First-principles data

r²SCAN run on Ru5Ta4Ge [P4/mmm, tetragonal] finished: field gradient Vzz (Ge) = -3.92 ×10²¹ V/m², field gradient's asymmetry (Ge) = 0.00, quadrupole coupling size (Ge) = 18.6 MHz, highest NQR line (Ge) = 3.10 MHz